Calculated properties

According to r2SCAN, a neutral vacancy on the rhodium sublattice in Ni2RhScB (P4/mmm, tetragonal) (30-atom supercell) has a mean outward shift of the defect site's first shell of neighbours of -1.066 Å and a largest shift of a host atom of 1.066 Å.